DFT results

Q: What does hybrid DFT (HSE06) give for HfMoN (space group P4/nmm)?
A: The calculated band gap is 0.00 eV.

Q: What does DFT (r2SCAN) give for Y2TeS (space group R3m) (remark: doubtful: the average over energy may be far from the value at the Fermi level itself, and can even change the other way)?
A: The density of states within about 0.4 eV of the Fermi level is 0.293 states/eV per atom.

Q: What does DFT (LDA) give for PdAl5 (space group I4/mcm)?
A: The density of states within about 0.4 eV of the Fermi level is 0.273 states/eV per atom.

Task: estimate the DFT (PBEsol) result for the (100) surface of ZrRuAl (space group Cmcm) (6.1 Å film).
Answer: density of states within about 0.2 eV of the Fermi level 0.769 states/eV per atom